First-principles data

LAK on r2SCAN geometries predicts that an O atom (bonded to 2 In and 1 Ga; 3.91 Å from the defect) at an O vacancy holding two H (charge +2; as one H on metal and a hydroxyl; the missing O was bonded to 2 In and 2 Ga; nearest metals Ga at 1.9 Å, Ga at 2.4 Å, In at 2.5 Å, In at 3.0 Å and In at 3.4 Å) in a-In–Ga–Zn–O with cation ratio In:Ga:Zn = 2:3:1 (remark: such values missed their lab check; a learned potential made the glass) has a quadrupole coupling C_Q of ¹⁷O of 4.02 MHz.